1. cubic Mg$_3$P$_2$ (magnesium phosphide) [#224], (111) surface, 10.4-Å-thick slab: HSE06@PBE theoretical band gap 2.06 eV [lab value: bulk Mg3P2 (Ia-3): band gap = 1.6 eV (approximate value)]